Computed values

At the DFT-HSE06 level, the S_N–Li_Al complex in AlN (charge 0, spin 1/2, about Cs symmetry, nucleus: Al with 4 N at 1.89 to 1.90 Å, 2.82 Å from the atom with the most spin) (remark: the isotropic part lacks core polarization) shows an isotropic ²⁷Al hyperfine coupling a of 6.39 MHz and an axial ²⁷Al hyperfine coupling b (A∥ = a + 2b) of 0.39 MHz.